Simulation summary

(112̄0) AuBa₂IO₂ surface (R3̄m), d_slab = 6.5 Å by DFT (r2SCAN) -> ionization potential 3.8 eV
Bi₂IO₄Yb (P4/mmm), point defect N_O, 1 out of 16 by DFT (PBEsol) (remark: doubtful: two programs disagree under PBEsol) -> electronic density of states near the Fermi level (within about 0.4 eV) 1.830 states/eV per atom
Ir₂PdZn₄ (I4/mmm) by DFT (r2SCAN) -> electronic density of states near the Fermi level (within about 0.4 eV) 0.232 states/eV per atom
Hf₃S₈Ti (R3̄m) by DFT-LDA -> harmonic mean of the directional hole effective masses 0.298 mₑ
CoNi₂, (0001)-oriented slab, ~12 Å thick ({111} of the parent cubic lattice), outermost Ni replaced by Pt by MVS -> electronic density of states near the Fermi level (within about 0.2 eV) 1.051 states/eV per atom, spin polarization P close to the Fermi level -73.44 %, maximum local spin moment 1.945 μ_B
Ti4C (R-3m), (10-11) surface, 7.7 Å film by PET-OMat-S (machine-learned potential) -> E_surf 1.9 J/m^2
C₂NbSi (Pmn2₁) by hybrid DFT (HSE06) -> electronic density of states near the Fermi level (within about 0.2 eV) 0.318 states/eV per atom
(100) SbY₂ surface (P4/nmm), d_slab = 6.6 Å by r²SCAN+SOC -> work function φ 3.2 eV
Yb2ZnS2Te2O14 (P-1), Y substituting for Yb, 1 in 4 by mBEEF (remark: 4f levels left out) -> calculated E_gap (HOMO-LUMO) 4.635 eV
IrPd₅ (P6̄m2) by hybrid DFT (HSE06) (remark: doubtful: it includes the strain energy of another functional's geometry) -> formation enthalpy 0.1 eV per atom
As₂Ga₄NP (Amm2), neutral point defect V_Ga (next to 2 N), 32-atom host supercell, chemical potentials taken from the elemental phases by hybrid DFT (HSE06) (remark: doubtful: it includes the strain energy of another functional's geometry) -> defect formation enthalpy ΔH_f 2.6 eV
CaGaLiN₂ (P2₁/c), point defect Co_Li, x_Co = 25% by r²SCAN+rVV10 -> net spin magnetization integrated over the cell 2 μ_B, maximum local spin moment 1.750 μ_B
Hg₂Se₃TeZn₂ (P4̄m2), neutral point defect Se_Te, cell size N_atoms = 32 by hybrid DFT (HSE06) (remark: doubtful) -> calculated maximum bandgap in the neighbourhood of the Fermi energy 0.509 eV
(100) Ca₂IrPdZn surface (Imm2), d_slab = 8.3 Å by DFT (r2SCAN) (remark: doubtful) -> electronic density of states near the Fermi level (within about 0.2 eV) 0.385 states/eV per atom
(001) AgInSn₃ surface (C2/m), d_slab = 11.6 Å by DFT (r2SCAN) -> work function φ 4.1 eV
Ga₄MnO₈Zn (F4̄3m) by DFT (PBEsol) -> effective mass of electrons 0.21 mₑ